formula  system  theory  remark  result
an isolated pair of neutral H and Bi atoms  lowest electronic state found, relative to the separate atoms  scalar-relativistic PBE0  not checked against measurements; lacks spin-orbit coupling, which matters here  interaction energy at a separation of 1.1 Å 6.415 eV; interaction energy at a separation of 1.2 Å 2.943 eV; interaction energy at a separation of 1.3 Å 0.694 eV; interaction energy at a separation of 1.4 Å -0.734 eV; interaction energy at a separation of 1.5 Å -1.603 eV
an isolated pair of neutral F and Pt atoms  lowest electronic state found, relative to the separate atoms  scalar-relativistic PBE0  not checked against measurements  interaction energy at a separation of 0.6 Å 565.5 eV; interaction energy at a separation of 0.7 Å 317.7 eV
single gas-phase pair of neutral C and F atoms  lowest electronic state found, relative to the separated-atom limit  scalar-relativistic r²SCAN  not checked against measurements  interaction energy at a separation of 0.25 Å 839.9 eV; interaction energy at a separation of 0.3 Å 584.0 eV; interaction energy at a separation of 0.35 Å 420.7 eV; interaction energy at a separation of 0.4 Å 301.3 eV; interaction energy at a separation of 0.45 Å 214.0 eV; interaction energy at a separation of 0.5 Å 150.8 eV
single gas-phase pair of neutral Li and Te atoms  lowest electronic state found, relative to the separated-atom limit  scalar-relativistic PBE0  not checked against measurements  interaction energy at a separation of 1.4 Å 7.466 eV; interaction energy at a separation of 1.5 Å 4.650 eV; interaction energy at a separation of 1.6 Å 2.594 eV; interaction energy at a separation of 1.8 Å 0.045 eV; interaction energy at a separation of 2 Å -1.537 eV
single gas-phase pair of neutral S and Sn atoms  lowest electronic state found, relative to the separated-atom limit  scalar-relativistic MP2  not checked against measurements  interaction energy at a separation of 0.25 Å 8465.8 eV; interaction energy at a separation of 0.3 Å 5653.6 eV; interaction energy at a separation of 0.35 Å 3891.1 eV; interaction energy at a separation of 0.4 Å 2728.5 eV; interaction energy at a separation of 0.45 Å 1972.7 eV; interaction energy at a separation of 0.5 Å 1466.2 eV
single gas-phase pair of neutral Rb and Mo atoms  lowest electronic state found, relative to the separated-atom limit  scalar-relativistic PBE0  not checked against measurements  interaction energy at a separation of 0.8 Å 481.2 eV; interaction energy at a separation of 0.9 Å 308.9 eV; interaction energy at a separation of 1 Å 199.5 eV; interaction energy at a separation of 1.1 Å 130.2 eV; interaction energy at a separation of 1.2 Å 86.14 eV; interaction energy at a separation of 1.3 Å 57.28 eV
single gas-phase pair of neutral He and Kr atoms  lowest electronic state found, relative to the separated-atom limit  scalar-relativistic LDA  the same calculation in r2SCAN missed its lab check on noble gases' repulsion below 80 eV  interaction energy at a separation of 0.07 Å 8677.3 eV; interaction energy at a separation of 0.1 Å 5086.2 eV; interaction energy at a separation of 0.125 Å 3541.0 eV; interaction energy at a separation of 0.15 Å 2572.1 eV; interaction energy at a separation of 0.2 Å 1476.3 eV; interaction energy at a separation of 0.25 Å 927.1 eV
single gas-phase pair of neutral He and Ba atoms  lowest electronic state found, relative to the separated-atom limit  scalar-relativistic LDA  not checked against measurements  interaction energy at a separation of 0.1 Å 7457.4 eV; interaction energy at a separation of 0.125 Å 5170.5 eV; interaction energy at a separation of 0.15 Å 3791.6 eV; interaction energy at a separation of 0.2 Å 2257.5 eV; interaction energy at a separation of 0.25 Å 1439.3 eV; interaction energy at a separation of 0.3 Å 960.8 eV
single gas-phase pair of neutral Ne and Rb atoms  lowest electronic state found, relative to the separated-atom limit  scalar-relativistic PBE0  not checked against measurements  interaction energy at a separation of 0.2 Å 7137.8 eV; interaction energy at a separation of 0.25 Å 4508.0 eV; interaction energy at a separation of 0.3 Å 2960.8 eV; interaction energy at a separation of 0.35 Å 2016.9 eV; interaction energy at a separation of 0.4 Å 1423.9 eV; interaction energy at a separation of 0.45 Å 1039.8 eV
single gas-phase pair of neutral Mg and Co atoms  lowest electronic state found, relative to the separated-atom limit  scalar-relativistic Hartree-Fock  not checked against measurements  interaction energy at a separation of 1.6 Å 7.462 eV; interaction energy at a separation of 1.8 Å 4.783 eV; interaction energy at a separation of 2 Å 3.272 eV; interaction energy at a separation of 2.2 Å 2.124 eV
an isolated pair of neutral Ne and Pt atoms  lowest electronic state found, relative to the separate atoms  scalar-relativistic ωB97M-V  not checked against measurements; lacks spin-orbit coupling, which matters here  interaction energy at a separation of 2.6 Å 0.105 eV; interaction energy at a separation of 2.8 Å 0.054 eV
single gas-phase pair of neutral Cr and Ag atoms  lowest electronic state found, relative to the separated-atom limit  scalar-relativistic CCSD(T)  not checked against measurements; less sure, as one determinant describes the pair poorly  interaction energy at a separation of 1.8 Å 3.334 eV
single gas-phase pair of neutral Sc and In atoms  lowest electronic state found, relative to the separated-atom limit  scalar-relativistic ωB97M-V  not checked against measurements  interaction energy at a separation of 0.7 Å 584.9 eV; interaction energy at a separation of 0.8 Å 354.8 eV; interaction energy at a separation of 0.9 Å 226.7 eV; interaction energy at a separation of 1 Å 150.4 eV; interaction energy at a separation of 1.1 Å 101.9 eV; interaction energy at a separation of 1.2 Å 69.78 eV
single gas-phase pair of neutral Cu and Ga atoms  lowest electronic state found, relative to the separated-atom limit  scalar-relativistic r²SCAN  not checked against measurements  interaction energy at a separation of 0.6 Å 770.0 eV; interaction energy at a separation of 0.7 Å 450.9 eV; interaction energy at a separation of 0.8 Å 267.6 eV; interaction energy at a separation of 0.9 Å 162.0 eV; interaction energy at a separation of 1 Å 97.06 eV; interaction energy at a separation of 1.1 Å 58.24 eV
single gas-phase pair of neutral F and Al atoms  lowest electronic state found, relative to the separated-atom limit  scalar-relativistic MP2  not checked against measurements  interaction energy at a separation of 1.4 Å -5.808 eV
an isolated pair of neutral Na and Zr atoms  lowest electronic state found, relative to the separate atoms  scalar-relativistic CCSD(T)  not checked against measurements; less sure, as one determinant describes the pair poorly  interaction energy at a separation of 1.8 Å 4.338 eV; interaction energy at a separation of 2 Å 2.216 eV; interaction energy at a separation of 2.2 Å 1.072 eV; interaction energy at a separation of 2.4 Å 0.404 eV; interaction energy at a separation of 2.6 Å 0.027 eV; interaction energy at a separation of 2.8 Å -0.152 eV